Computed values

Formula, Space group, System, Functional, Result
AlGaP₂, P3m1, -, PET-OMat-S (machine-learned potential), volume 20.9 Å³/atom
AgCo₃, Pm3̄m, on the lattice of RhCo3, MACE-MPA-0 (machine-learned potential), bulk modulus 218 GPa